DFT results

1. O vacancy near the a-Al2O3/monolayer-WSe2 interface, z = 2.5 Å into a-Al2O3 (z = 0 at interface 2), bonding neighbors: 3 Al: HSE06+D3(BJ) (remark: one site in one model) integrated spin density in charge state +2 0.00 μ_B, smallest Al-Al interatomic distance across the vacant site (charge state +2) 2.69 Å